Relaxed structures from a DFT study of these cases:
- interstitial Cl in TiSi2 (Cmcm)
- a neutral Si vacancy in TiSi2 (Cmcm); the lowest of the inequivalent Si sites
- Cl trapped at a vacancy of Si in TiSi2 (Cmcm); the lowest of the inequivalent Si sites
- a neutral Ti vacancy in TiSi2 (Cmcm)
- Cl trapped at a vacancy of Ti in TiSi2 (Cmcm)
- Cl migration by the interstitial mechanism in TiSi2 (Cmcm); on the way Cl takes a site of Si and pushes that atom out

They can include metastable forms, forms that only their symmetry keeps from distorting, and reference structures, such as a clean host or a free molecule. Many lattices were held, and may come from another functional. Learned potentials proposed many of the starting structures, and made any amorphous part.

A supercell (1 Cl, 80 Si and 40 Ti atoms), relaxed in r2SCAN:
121
Lattice="-8.8213 6.7651 -7.1319 -8.8213 6.7651 7.1319 8.8213 6.7651 -7.1319" pbc="T T T"
Si -1.742 12.718 -11.623
Ti -3.491 12.114 -9.862
Si -1.669 14.289 -9.887
Si -5.284 10.132 -9.814
Si -1.764 10.141 -9.798
Si 1.759 10.201 -9.764
Ti 0.007 12.158 -9.801
Si -5.318 14.267 -9.829
Ti -3.427 14.942 -8.335
Ti -7.191 15.04 -8.222
Si -5.159 12.617 -8.09
Si -1.742 12.754 -8.056
Si -5.298 16.896 -8.063
Ti -5.274 8.134 -8.033
Ti -1.778 8.146 -8.008
Ti 1.75 8.166 -8.021
Ti 5.297 8.165 -8.02
Si -7.03 10.123 -8.024
Si -3.515 10.127 -8.043
Si -0.008 10.159 -8.014
Si 3.525 10.153 -8.005
Si -7.024 7.544 -6.24
Si -3.527 7.521 -6.24
Si -0.003 7.533 -6.24
Si 3.523 7.557 -6.24
Si 7.068 7.567 -6.24
Si -8.805 10.137 -6.24
Si -5.253 10.076 -6.24
Si -1.754 10.124 -6.24
Si 1.757 10.152 -6.24
Ti -6.955 12.004 -6.24
Ti -3.469 12.056 -6.24
Ti -0.022 12.139 -6.24
Cl -6.38 14.253 -6.239
Si -8.959 14.412 -6.24
Si -1.813 14.351 -6.24
Si -4.27 14.458 -6.24
Si -7.093 17 -6.24
Ti -8.812 18.93 -6.24
Si -7.037 5.97 -4.455
Si -0.001 5.952 -4.461
Si 3.52 5.962 -4.481
Ti -1.777 8.146 -4.472
Ti -8.783 8.153 -4.483
Ti 1.751 8.166 -4.459
Ti 5.297 8.165 -4.46
Si -7.03 10.123 -4.456
Si -10.565 10.152 -4.473
Si -0.008 10.159 -4.466
Si 3.525 10.153 -4.474
Si -8.806 12.777 -4.476
Si -3.52 5.954 -4.445
Ti -5.273 8.134 -4.447
Si -3.515 10.127 -4.437
Si -5.158 12.617 -4.389
Si -1.742 12.754 -4.423
Ti -10.616 14.941 -4.44
Si -5.299 16.896 -4.415
Si -8.843 16.961 -4.437
Ti -7.192 15.04 -4.257
Ti -3.426 14.942 -4.145
Si 0.016 3.383 -2.654
Ti -5.289 5.393 -2.654
Ti -1.752 5.386 -2.651
Ti 1.779 5.36 -2.663
Si -3.532 7.546 -2.673
Si -0.06 7.538 -2.717
Si -7.045 7.554 -2.672
Si -8.805 10.149 -2.694
Si -5.284 10.133 -2.666
Si -1.764 10.141 -2.681
Si -12.341 10.204 -2.731
Si 1.759 10.201 -2.716
Ti -7.042 12.125 -2.684
Ti -14.11 12.158 -2.694
Ti -10.574 12.152 -2.696
Ti 0.008 12.157 -2.679
Si -12.353 14.311 -2.675
Si -5.318 14.268 -2.651
Si -3.52 3.439 -2.616
Ti -3.491 12.114 -2.618
Si -8.882 14.303 -2.631
Si -1.669 14.288 -2.592
Ti 0.039 1.388 -0.865
Si -1.744 3.387 -0.875
Si -7.06 5.988 -0.881
Si -3.527 5.985 -0.88
Si 0.015 6.012 -0.872
Ti -8.825 8.17 -0.901
Ti -5.298 8.163 -0.885
Ti -1.795 8.176 -0.908
Si -3.533 10.149 -0.881
Si -10.578 10.16 -0.929
Si -7.063 10.153 -0.897
Si -0.022 10.196 -0.911
Si -15.858 12.735 -0.893
Si -12.342 12.719 -0.903
Si -8.822 12.717 -0.887
Si -5.301 12.727 -0.866
Si -1.742 12.718 -0.857
Si -3.52 3.387 0.892
Ti -5.295 5.373 0.892
Ti -1.749 5.373 0.892
Si -7.072 7.569 0.892
Si -3.54 7.564 0.892
Si -12.359 10.05 0.893
Si -8.832 10.137 0.892
Si -5.303 10.145 0.892
Si -1.767 10.156 0.892
Ti -14.089 12.107 0.892
Ti -10.589 12.108 0.892
Ti -7.064 12.129 0.892
Ti -3.532 12.139 0.892
Si -7.06 5.988 2.665
Si -3.527 5.985 2.664
Ti -8.825 8.17 2.684
Ti -5.298 8.162 2.669
Si -3.533 10.149 2.665
Si -10.578 10.16 2.713
Si -7.063 10.153 2.681
Si -7.045 7.554 4.457

A supercell (1 Cl, 80 Si and 40 Ti atoms), relaxed in r2SCAN:
121
Lattice="-8.8213 6.7651 -7.1319 -8.8213 6.7651 7.1319 8.8213 6.7651 -7.1319" pbc="T T T"
Si -1.762 12.728 -11.597
Si -5.293 10.098 -9.816
Si -1.779 10.122 -9.803
Si 1.76 10.137 -9.801
Ti -3.513 12.067 -9.816
Ti -0.023 12.121 -9.786
Si -5.293 13.889 -9.841
Si -1.758 14.294 -9.819
Si -5.293 16.096 -9.637
Ti -7.073 14.889 -8.083
Ti -3.513 14.889 -8.083
Ti 1.76 8.148 -8.021
Ti 5.297 8.148 -8.021
Ti -5.293 8.162 -8.014
Ti -1.762 8.167 -8.019
Si -7.046 10.137 -8.02
Si -3.54 10.137 -8.02
Si -0.019 10.137 -8.042
Si 3.529 10.133 -8.043
Si -1.782 12.748 -8.025
Si -5.293 12.61 -7.946
Si -8.791 10.144 -6.261
Si -1.795 10.144 -6.261
Si 1.725 10.137 -6.288
Ti -0.014 12.129 -6.256
Si -5.293 14.366 -6.27
Si 0.001 7.548 -6.234
Si 3.528 7.497 -6.237
Si 7.056 7.548 -6.234
Si -7.063 7.604 -6.195
Si -3.523 7.604 -6.195
Si -5.293 10.138 -6.216
Ti -7.065 12.124 -6.221
Ti -3.521 12.124 -6.221
Si -8.811 14.318 -6.236
Si -1.775 14.318 -6.236
Ti -8.817 18.898 -6.226
Si -7.139 16.869 -6.134
Si 3.528 10.174 -4.696
Si 3.529 5.779 -4.545
Si -0.003 5.963 -4.465
Ti 1.78 8.148 -4.466
Ti 5.277 8.148 -4.466
Ti -8.827 8.174 -4.453
Ti -1.759 8.174 -4.453
Si -10.534 10.146 -4.531
Si -0.052 10.146 -4.531
Si -8.826 12.742 -4.454
Si -1.759 12.742 -4.454
Si -5.293 12.761 -4.461
Ti -10.589 14.914 -4.461
Si -5.293 16.898 -4.475
Si -7.102 6.007 -4.404
Si -3.484 6.007 -4.404
Ti -5.293 8.19 -4.421
Si -7.061 10.16 -4.442
Si -3.525 10.16 -4.442
Ti -7.06 14.9 -4.432
Ti -3.526 14.9 -4.432
Si -8.838 16.898 -4.433
Ti -14.114 12.129 -2.788
Si -3.525 3.371 -2.669
Si 0.014 3.357 -2.671
Ti 1.748 5.302 -2.684
Ti -5.293 5.358 -2.678
Ti -1.741 5.356 -2.654
Si -0.006 7.529 -2.687
Si -7.072 7.582 -2.653
Si -3.514 7.582 -2.653
Si -8.82 10.146 -2.666
Si -5.293 10.149 -2.67
Si -1.766 10.146 -2.666
Si -12.053 10.163 -2.739
Si 1.467 10.164 -2.738
Ti -7.063 12.135 -2.671
Ti -3.523 12.135 -2.671
Ti -10.577 12.161 -2.662
Ti -0.009 12.16 -2.662
Si -12.351 14.349 -2.695
Si -8.823 14.321 -2.672
Si -5.293 14.314 -2.662
Si -1.763 14.321 -2.672
Ti -0.002 1.402 -0.887
Si -1.746 3.371 -0.91
Si -7.068 5.973 -0.899
Si -3.518 5.973 -0.898
Si 0.018 5.983 -0.894
Ti -8.834 8.163 -0.888
Ti -5.293 8.154 -0.894
Ti -1.752 8.163 -0.888
Si -7.064 10.143 -0.895
Si -3.522 10.143 -0.895
Si -8.829 12.746 -0.888
Si -5.293 12.717 -0.903
Si -1.757 12.746 -0.888
Si -15.906 12.882 -0.869
Si -12.322 12.882 -0.869
Si -10.597 10.158 -0.839
Si 0.011 10.158 -0.839
Cl -14.113 10.962 -0.73
Si -3.489 3.372 0.843
Ti -5.293 5.38 0.867
Ti -1.751 5.364 0.876
Si -7.071 7.555 0.877
Si -3.515 7.555 0.877
Si -8.815 10.129 0.903
Si -5.293 10.122 0.872
Si -1.771 10.129 0.903
Ti -10.59 12.133 0.906
Ti -7.077 12.109 0.871
Ti -3.509 12.109 0.871
Si -12.267 10.104 0.999
Ti -14.114 12.268 1.134
Si -7.078 5.985 2.656
Si -3.507 5.985 2.656
Ti -8.818 8.148 2.671
Ti -5.293 8.147 2.654
Si -10.569 10.133 2.699
Si -7.056 10.12 2.662
Si -3.529 10.121 2.662
Si -7.056 7.584 4.437

A supercell (1 Cl, 80 Si and 40 Ti atoms), relaxed in r2SCAN:
121
Lattice="-8.8213 6.7651 -7.1319 -8.8213 6.7651 7.1319 8.8213 6.7651 -7.1319" pbc="T T T"
Si -1.768 12.738 -11.583
Si -5.307 10.14 -9.786
Si -1.827 10.144 -9.757
Si 1.817 10.154 -9.805
Ti -3.539 12.133 -9.799
Ti 0.015 12.161 -9.783
Si -5.294 14.322 -9.807
Si -1.769 14.318 -9.802
Si -5.169 16.906 -8.139
Ti -5.275 8.174 -8.027
Ti -1.748 8.179 -8.022
Ti 1.768 8.169 -8.028
Ti 5.301 8.153 -8.014
Si -7.058 10.135 -8.03
Si 3.549 10.146 -8.007
Si -3.544 10.163 -7.994
Si 0.015 10.157 -8.013
Si -1.766 12.741 -8.022
Si -5.301 12.762 -8.017
Ti -7.116 14.878 -8.046
Ti -3.521 14.921 -8.018
Si 7.057 7.538 -6.24
Si -7.047 7.581 -6.24
Si -3.469 7.637 -6.24
Si 0.013 7.563 -6.24
Si 3.52 7.557 -6.24
Si -8.815 10.102 -6.24
Si -5.297 10.137 -6.24
Si -1.747 10.168 -6.24
Si 1.776 10.153 -6.24
Ti -7.044 12.076 -6.24
Ti -3.534 12.134 -6.24
Ti 0.013 12.144 -6.24
Si -8.826 13.881 -6.24
Si -1.764 14.317 -6.24
Si -5.338 14.362 -6.24
Si -8.747 16.084 -6.24
Cl -6.803 17.518 -6.236
Ti -8.871 18.83 -6.24
Si 0.006 5.972 -4.47
Si 3.526 5.982 -4.457
Ti -8.82 8.161 -4.45
Ti -5.274 8.175 -4.453
Ti -1.748 8.179 -4.458
Ti 1.767 8.169 -4.453
Ti 5.301 8.153 -4.466
Si -10.57 10.122 -4.464
Si -7.058 10.135 -4.451
Si 3.549 10.146 -4.473
Si -3.543 10.163 -4.486
Si 0.015 10.157 -4.467
Si -1.766 12.741 -4.458
Si -5.301 12.761 -4.463
Ti -10.585 14.919 -4.478
Ti -3.521 14.921 -4.462
Si -3.478 6.033 -4.448
Si -7.036 6.085 -4.431
Si -8.816 12.571 -4.381
Ti -7.116 14.877 -4.434
Si -5.168 16.907 -4.341
Si -8.872 16.936 -4.164
Si 0 3.361 -2.688
Ti -5.272 5.38 -2.676
Ti -1.76 5.354 -2.682
Ti 1.774 5.351 -2.692
Si -0.006 7.513 -2.67
Si -3.512 7.576 -2.661
Si -12.311 10.128 -2.703
Si -8.821 10.127 -2.661
Si -5.307 10.14 -2.695
Si -1.826 10.144 -2.723
Si 1.817 10.153 -2.676
Ti -14.094 12.145 -2.672
Ti -10.582 12.12 -2.667
Ti -7.047 12.117 -2.657
Ti -3.539 12.133 -2.681
Ti 0.015 12.161 -2.698
Si -12.334 14.341 -2.687
Si -8.827 14.278 -2.679
Si -5.294 14.322 -2.674
Si -1.769 14.318 -2.678
Si -3.488 3.362 -2.645
Si -7.051 7.605 -2.649
Si -0.049 10.171 -1.183
Si 0.006 5.807 -0.967
Ti 0.002 1.395 -0.898
Si -1.748 3.356 -0.884
Si -7.039 5.987 -0.892
Si -3.521 5.97 -0.903
Ti -8.824 8.157 -0.884
Ti -5.293 8.164 -0.888
Ti -1.764 8.154 -0.87
Si -10.583 10.148 -0.885
Si -7.062 10.15 -0.886
Si -3.579 10.152 -0.941
Si -8.815 12.737 -0.878
Si -5.296 12.747 -0.892
Si -1.768 12.738 -0.897
Si -15.857 12.849 -0.917
Si -12.299 12.798 -0.9
Si -3.522 3.362 0.892
Ti -1.783 5.306 0.892
Ti -5.281 5.367 0.892
Si -3.542 7.525 0.892
Si -7.055 7.555 0.892
Si -8.826 10.142 0.892
Si -5.313 10.138 0.892
Si -12.365 10.156 0.891
Si -2.05 10.179 0.892
Ti -10.577 12.14 0.892
Ti -7.053 12.131 0.892
Ti -3.552 12.153 0.892
Ti -13.937 12.285 0.892
Si -7.039 5.987 2.676
Si -3.521 5.97 2.687
Ti -8.824 8.157 2.667
Ti -5.294 8.163 2.672
Si -10.583 10.148 2.668
Si -7.062 10.15 2.67
Si -3.579 10.152 2.724
Si -7.051 7.604 4.433

A supercell (1 Cl, 80 Si and 40 Ti atoms), relaxed in r2SCAN:
121
Lattice="-8.8213 6.7651 -7.1319 -8.8213 6.7651 7.1319 8.8213 6.7651 -7.1319" pbc="T T T"
Si -1.787 12.759 -11.565
Si -5.288 10.143 -9.822
Si -1.773 10.152 -9.789
Si 1.765 10.168 -9.82
Ti -3.532 12.128 -9.809
Ti -0.008 12.16 -9.786
Si -5.263 14.286 -9.838
Si -1.779 14.33 -9.793
Ti -7.056 14.875 -8.222
Si -5.183 16.943 -8.151
Si -5.293 12.674 -8.052
Ti -5.289 8.177 -8.033
Ti -1.781 8.166 -8.002
Ti 1.764 8.167 -8.02
Ti 5.31 8.166 -8.002
Si -3.537 10.144 -8.021
Si -7.057 10.153 -8.034
Si -0.003 10.155 -8.018
Si 3.531 10.155 -8.018
Si -1.773 12.742 -8.023
Ti -3.551 14.927 -8.014
Si -7.058 17.62 -6.881
Si 1.764 10.157 -6.254
Si -7.057 7.646 -6.204
Si -3.524 7.567 -6.238
Si -0.004 7.554 -6.243
Si 3.532 7.554 -6.243
Si 7.053 7.567 -6.238
Si -8.814 10.127 -6.239
Si -5.299 10.126 -6.239
Si -1.765 10.146 -6.246
Ti -7.057 12.1 -6.231
Ti -3.514 12.095 -6.239
Ti -0.008 12.146 -6.244
Si -8.901 14.094 -6.221
Si -5.209 14.091 -6.221
Si -1.781 14.319 -6.243
Ti -8.898 18.981 -6.24
Cl -7.053 15.735 -6.113
Si -7.057 5.972 -4.464
Si -0.01 5.959 -4.476
Si 3.538 5.959 -4.476
Ti -1.765 8.161 -4.467
Ti 1.764 8.167 -4.476
Ti 5.294 8.161 -4.467
Si -10.57 10.134 -4.468
Si -3.543 10.134 -4.468
Si -0.005 10.157 -4.484
Si 3.534 10.157 -4.485
Si -1.772 12.748 -4.461
Ti -10.571 14.923 -4.451
Si -3.506 5.994 -4.434
Ti -8.826 8.162 -4.441
Ti -5.288 8.161 -4.441
Si -7.057 10.14 -4.435
Si -8.83 12.66 -4.403
Si -5.283 12.659 -4.403
Ti -3.541 14.923 -4.45
Si -8.89 16.969 -4.37
Si -5.223 16.969 -4.37
Ti -7.058 14.757 -4.129
Si -3.519 3.387 -2.656
Si -0.005 3.378 -2.69
Ti -5.285 5.395 -2.654
Ti -1.761 5.363 -2.676
Ti 1.764 5.357 -2.698
Si -0.028 7.521 -2.705
Si -7.057 7.556 -2.665
Si -3.514 7.565 -2.661
Si -8.829 10.126 -2.656
Si -5.285 10.126 -2.656
Si -12.314 10.151 -2.727
Si -1.8 10.151 -2.727
Si 1.764 10.189 -2.746
Ti -10.596 12.114 -2.665
Ti -3.518 12.114 -2.665
Ti -14.102 12.165 -2.717
Ti -0.012 12.165 -2.716
Si -12.342 14.331 -2.685
Si -1.771 14.331 -2.684
Ti -7.057 12.095 -2.633
Si -8.886 14.27 -2.606
Si -5.228 14.269 -2.607
Si -0.11 10.178 -1.019
Ti -0.004 1.413 -0.901
Si -1.755 3.379 -0.888
Si 0.001 5.91 -0.92
Si -7.057 5.98 -0.885
Si -3.519 5.977 -0.891
Ti -8.83 8.157 -0.884
Ti -5.284 8.157 -0.884
Ti -1.741 8.162 -0.882
Si -10.597 10.147 -0.882
Si -7.057 10.137 -0.88
Si -3.517 10.146 -0.882
Si -8.838 12.7 -0.861
Si -5.276 12.701 -0.861
Si -12.336 12.765 -0.909
Si -1.778 12.765 -0.908
Si -15.878 12.961 -0.933
Si -3.527 3.382 0.886
Ti -1.777 5.33 0.893
Ti -5.285 5.381 0.888
Si -7.057 7.567 0.884
Si -3.511 7.554 0.889
Si -12.379 10.14 0.898
Si -8.831 10.145 0.892
Si -5.283 10.145 0.891
Si -1.736 10.141 0.899
Ti -10.596 12.13 0.896
Ti -7.057 12.13 0.891
Ti -3.519 12.13 0.895
Ti -14.037 12.216 0.891
Si -7.057 5.998 2.664
Si -3.521 5.983 2.671
Ti -8.836 8.172 2.655
Ti -5.278 8.172 2.655
Si -10.596 10.153 2.67
Si -7.057 10.152 2.66
Si -3.518 10.152 2.67
Si -7.057 7.653 4.394

A supercell (1 Cl, 80 Si and 40 Ti atoms), relaxed in r2SCAN:
121
Lattice="-8.8213 6.7651 -7.1319 -8.8213 6.7651 7.1319 8.8213 6.7651 -7.1319" pbc="T T T"
Si -1.716 13.089 -11.589
Ti -3.524 12.113 -9.825
Ti -0.014 12.135 -9.777
Si -5.275 14.32 -9.803
Si -5.358 10.139 -9.745
Si -1.745 14.436 -9.745
Si 1.956 10.121 -9.643
Si -1.785 10.061 -9.508
Si -5.222 16.917 -8.092
Ti -1.774 8.121 -7.971
Ti 1.787 8.149 -8.01
Ti -5.314 8.169 -8.012
Ti 5.305 8.167 -8.025
Si -3.587 10.145 -7.977
Si 0.06 10.137 -8.008
Si -7.083 10.172 -7.998
Si 3.6 10.152 -7.954
Si -5.279 12.732 -8.032
Si -1.758 12.76 -8.032
Ti -7.034 14.914 -8.037
Ti -3.517 14.932 -8.022
Si -6.866 16.887 -6.403
Si -7.067 7.58 -6.258
Si 7.076 7.671 -6.302
Ti -8.836 18.901 -6.27
Si -3.548 7.547 -6.23
Si 0.012 7.549 -6.228
Si 3.547 7.555 -6.244
Si -1.757 10.142 -6.227
Si 1.787 10.148 -6.216
Si -8.824 10.179 -6.243
Si -5.312 10.156 -6.215
Ti -3.523 12.132 -6.241
Ti 0.003 12.123 -6.246
Ti -7.056 12.158 -6.239
Si -8.838 14.309 -6.247
Si -5.269 14.295 -6.242
Si -1.758 14.316 -6.233
Si -3.535 5.97 -4.457
Si -0.002 5.967 -4.457
Si 3.519 5.989 -4.457
Si -7.044 6.07 -4.457
Ti -8.81 8.228 -4.458
Ti -5.306 8.183 -4.458
Ti -1.768 8.156 -4.457
Ti 1.78 8.161 -4.458
Ti 5.301 8.2 -4.458
Si -3.521 10.146 -4.458
Si 0.006 10.14 -4.458
Si -10.569 10.198 -4.457
Si -7.065 10.184 -4.458
Si 3.545 10.157 -4.457
Si -5.262 12.714 -4.457
Si -1.755 12.734 -4.457
Si -8.832 12.759 -4.458
Ti -6.984 14.89 -4.457
Ti -3.511 14.919 -4.457
Ti -10.694 14.965 -4.458
Cl -8.309 16.918 -4.456
Si -5.247 16.905 -4.457
Si -10.596 17.625 -4.458
Si -3.513 3.373 -2.674
Si -0.01 3.385 -2.675
Ti -5.291 5.362 -2.673
Ti -1.77 5.374 -2.678
Ti 1.758 5.375 -2.669
Si -3.548 7.547 -2.685
Si 0.012 7.55 -2.687
Si -7.067 7.581 -2.657
Si -1.757 10.142 -2.688
Si 1.787 10.147 -2.699
Si -12.317 10.165 -2.696
Si -8.824 10.179 -2.672
Si -5.312 10.156 -2.7
Ti -14.108 12.137 -2.683
Ti -10.589 12.149 -2.664
Ti -3.523 12.132 -2.673
Ti 0.003 12.123 -2.668
Ti -7.056 12.158 -2.677
Si -12.38 14.32 -2.66
Si -8.837 14.308 -2.668
Si -5.269 14.296 -2.673
Si -1.758 14.316 -2.682
Ti 0.004 1.423 -0.91
Si -1.759 3.405 -0.896
Si -7.061 5.977 -0.893
Si -3.541 5.971 -0.897
Si 0 5.974 -0.899
Ti -1.774 8.12 -0.944
Ti -8.817 8.188 -0.873
Ti -5.314 8.169 -0.903
Si -3.588 10.145 -0.939
Si 0.06 10.137 -0.907
Si -10.58 10.17 -0.887
Si -7.083 10.173 -0.917
Si -15.882 12.742 -0.89
Si -12.363 12.736 -0.886
Si -8.821 12.739 -0.884
Si -5.28 12.732 -0.883
Si -1.758 12.76 -0.883
Si -1.786 10.061 0.593
Si -5.359 10.139 0.83
Si -3.495 3.4 0.913
Ti -5.287 5.372 0.9
Ti -1.767 5.384 0.881
Si -7.075 7.542 0.889
Si -3.559 7.555 0.877
Si -12.334 10.138 0.891
Si -8.832 10.151 0.892
Ti -14.112 12.127 0.89
Ti -10.591 12.139 0.895
Ti -7.064 12.139 0.886
Ti -3.525 12.114 0.909
Si -7.073 5.969 2.674
Si -3.53 6.007 2.674
Ti -5.355 8.124 2.674
Ti -8.824 8.168 2.674
Si -3.884 10.088 2.674
Si -10.584 10.155 2.674
Si -7.091 10.16 2.674
Si -7.075 7.542 4.46

A supercell (1 Cl, 79 Si and 40 Ti atoms), relaxed in r2SCAN:
120
Lattice="-8.8213 6.7651 -7.1319 -8.8213 6.7651 7.1319 8.8213 6.7651 -7.1319" pbc="T T T"
Si -1.764 12.738 -11.584
Si -5.296 10.142 -9.806
Si -1.761 10.142 -9.806
Si 1.795 10.134 -9.806
Ti -3.528 12.129 -9.806
Ti 0.005 12.131 -9.806
Si -5.287 14.318 -9.806
Si -1.77 14.318 -9.806
Ti -5.297 8.157 -8.027
Ti -1.76 8.157 -8.027
Ti 1.754 8.153 -8.02
Ti 5.293 8.159 -7.98
Si -7.055 10.152 -8.025
Si -3.529 10.15 -8.024
Si -0.002 10.152 -8.025
Si -5.293 12.738 -8.028
Si -1.764 12.737 -8.028
Ti -7.062 14.926 -8.032
Ti -3.528 14.931 -8.018
Si -5.29 16.916 -8.03
Si 3.42 10.146 -7.905
Si -3.528 7.575 -6.257
Ti -3.528 12.117 -6.254
Si -7.09 16.905 -6.272
Si 3.528 7.55 -6.234
Si 7.058 7.549 -6.235
Si -7.06 7.552 -6.24
Si 0.003 7.552 -6.24
Si -8.788 10.14 -6.208
Si -5.293 10.139 -6.244
Si -1.764 10.139 -6.244
Si 1.731 10.14 -6.208
Ti -7.046 12.131 -6.239
Ti -0.011 12.131 -6.239
Si -8.818 14.318 -6.24
Si -5.293 14.315 -6.246
Si -1.763 14.315 -6.246
Ti -8.832 18.896 -6.242
Si -5.4 16.91 -4.574
Si -7.055 5.979 -4.455
Si -3.528 6.019 -4.479
Si -0.002 5.979 -4.455
Si 3.528 5.972 -4.452
Ti -5.292 8.155 -4.457
Ti -1.765 8.155 -4.457
Ti 5.293 8.166 -4.463
Si -3.528 10.148 -4.461
Si -10.588 10.15 -4.451
Si 3.531 10.15 -4.451
Si -8.814 12.74 -4.458
Si -5.281 12.745 -4.462
Si -1.776 12.745 -4.462
Ti -10.581 14.922 -4.454
Ti -7.068 14.918 -4.46
Ti -3.528 14.923 -4.501
Si -8.824 16.917 -4.456
Ti -8.816 8.16 -4.449
Ti 1.759 8.161 -4.449
Si -7.04 10.152 -4.44
Si -0.017 10.152 -4.44
Si -0.03 3.369 -2.674
Cl -3.528 3.489 -2.67
Ti -5.308 5.362 -2.674
Ti -1.748 5.361 -2.674
Ti 1.759 5.366 -2.674
Si -7.068 7.565 -2.674
Si -3.528 7.563 -2.675
Si 0.011 7.565 -2.674
Si -8.823 10.149 -2.674
Si -5.281 10.139 -2.674
Si -1.776 10.139 -2.674
Si 1.766 10.149 -2.674
Si -12.35 10.151 -2.674
Ti -14.115 12.137 -2.674
Ti -10.584 12.137 -2.674
Ti -7.047 12.131 -2.674
Ti -3.528 12.121 -2.674
Ti -0.01 12.131 -2.674
Si -12.35 14.322 -2.674
Si -8.82 14.314 -2.674
Si -5.277 14.309 -2.675
Si -1.779 14.31 -2.674
Ti 0.011 1.388 -0.888
Si -7.055 5.979 -0.893
Si -3.529 6.02 -0.87
Si -0.001 5.979 -0.893
Ti -8.816 8.161 -0.9
Ti -5.292 8.155 -0.891
Ti -1.765 8.155 -0.891
Si -3.528 10.148 -0.888
Si -10.588 10.151 -0.898
Si -7.04 10.152 -0.909
Si -0.016 10.152 -0.909
Si -15.885 12.74 -0.89
Si -12.35 12.744 -0.895
Si -8.814 12.74 -0.89
Si -5.28 12.745 -0.887
Si -1.776 12.745 -0.887
Si -1.655 3.381 -0.773
Si -3.528 3.392 0.863
Ti -5.297 5.376 0.905
Ti -1.76 5.376 0.905
Si -7.06 7.553 0.892
Si -3.528 7.576 0.908
Si -8.788 10.14 0.86
Si -5.293 10.139 0.895
Si -1.764 10.139 0.895
Si -12.35 10.157 0.921
Ti -14.118 12.141 0.878
Ti -10.581 12.141 0.878
Ti -7.046 12.131 0.89
Ti -3.528 12.117 0.906
Si -10.478 10.145 2.557
Si -7.064 5.975 2.673
Si -3.528 5.98 2.679
Ti -8.811 8.153 2.672
Ti -5.297 8.156 2.678
Si -7.054 10.152 2.676
Si -3.528 10.15 2.676
Si -7.058 7.549 4.458

A supercell (1 Cl, 79 Si and 40 Ti atoms), relaxed in r2SCAN:
120
Lattice="-8.8213 6.7651 -7.1319 -8.8213 6.7651 7.1319 8.8213 6.7651 -7.1319" pbc="T T T"
Si -1.732 12.754 -11.59
Si -1.763 10.129 -9.803
Si 1.764 10.059 -9.793
Si -5.289 10.157 -9.812
Ti -3.509 12.133 -9.812
Ti 0.01 12.068 -9.811
Si -5.285 14.323 -9.812
Si -1.753 14.329 -9.811
Ti 1.764 8.142 -8.015
Ti -5.286 8.188 -8.038
Ti -1.773 8.154 -8.017
Ti 5.301 8.153 -8.017
Si -0.005 10.14 -8.022
Si 3.533 10.14 -8.022
Si -7.057 10.18 -8.032
Si -3.525 10.16 -8.025
Si -5.284 12.742 -8.034
Si -1.752 12.756 -8.031
Ti -7.057 14.907 -8.032
Ti -3.52 14.919 -8.031
Si -5.288 16.905 -8.025
Si -7.056 7.822 -6.29
Ti 0.011 12.139 -6.263
Ti -7.057 12.159 -6.254
Si -7.057 16.825 -6.254
Si -3.539 7.564 -6.237
Si -0.008 7.558 -6.236
Si 3.536 7.558 -6.236
Si 7.068 7.564 -6.237
Si 1.764 10.146 -6.247
Si -8.824 10.181 -6.246
Si -5.29 10.181 -6.246
Si -1.763 10.151 -6.24
Ti -3.517 12.148 -6.247
Si -8.832 14.314 -6.247
Si -5.282 14.314 -6.247
Si -1.757 14.318 -6.239
Ti -8.811 18.833 -6.237
Cl -7.061 5.762 -4.458
Si -3.562 5.989 -4.458
Si -0.013 5.982 -4.458
Si 3.541 5.982 -4.458
Ti -8.82 8.249 -4.458
Ti -5.293 8.25 -4.458
Ti -1.775 8.172 -4.458
Ti 1.764 8.169 -4.458
Ti 5.304 8.172 -4.458
Si -10.585 10.17 -4.458
Si -7.057 10.22 -4.458
Si -3.529 10.171 -4.458
Si 0.002 10.16 -4.458
Si 3.527 10.16 -4.458
Si -8.83 12.736 -4.458
Si -5.284 12.736 -4.458
Si -1.746 12.741 -4.458
Ti -10.597 14.901 -4.458
Ti -7.057 14.873 -4.458
Ti -3.517 14.902 -4.458
Si -8.838 16.827 -4.458
Si -5.277 16.829 -4.458
Si -3.53 3.364 -2.671
Si -0.004 3.392 -2.68
Ti -5.304 5.302 -2.679
Ti -1.784 5.367 -2.68
Ti 1.764 5.382 -2.686
Si -3.539 7.564 -2.678
Si -0.008 7.558 -2.68
Si 1.764 10.146 -2.668
Si -12.351 10.151 -2.675
Si -8.824 10.18 -2.67
Si -5.29 10.181 -2.67
Si -1.763 10.151 -2.675
Ti -14.125 12.139 -2.652
Ti -10.597 12.148 -2.668
Ti -3.517 12.148 -2.668
Ti 0.011 12.139 -2.652
Ti -7.057 12.159 -2.662
Si -12.357 14.318 -2.677
Si -8.832 14.314 -2.669
Si -5.283 14.314 -2.668
Si -1.757 14.318 -2.676
Si -7.056 7.821 -2.626
Ti -0.006 1.423 -0.906
Si -1.767 3.395 -0.893
Si -3.541 5.991 -0.899
Si -0.009 5.977 -0.902
Si -7.057 6.06 -0.948
Ti -8.827 8.188 -0.878
Ti -5.286 8.189 -0.878
Ti -1.773 8.154 -0.899
Si -0.005 10.14 -0.894
Si -10.589 10.16 -0.891
Si -7.057 10.18 -0.884
Si -3.526 10.16 -0.891
Si -8.83 12.742 -0.882
Si -5.284 12.742 -0.882
Si -12.362 12.756 -0.885
Si -1.752 12.756 -0.885
Si -15.878 12.825 -0.836
Si -3.529 3.386 0.892
Ti -5.303 5.374 0.868
Ti -1.776 5.383 0.885
Si -7.057 7.554 0.9
Si -3.536 7.553 0.893
Si -12.352 10.129 0.888
Si -1.763 10.129 0.888
Si -8.825 10.157 0.897
Si -5.289 10.157 0.897
Ti -14.125 12.069 0.895
Ti -10.605 12.132 0.896
Ti -7.057 12.147 0.903
Ti -3.509 12.132 0.896
Si -7.057 5.976 2.674
Si -3.547 5.975 2.674
Ti -8.818 8.166 2.674
Ti -5.296 8.166 2.674
Si -10.592 10.149 2.674
Si -3.522 10.149 2.674
Si -7.057 10.159 2.674
Si -7.057 7.554 4.448
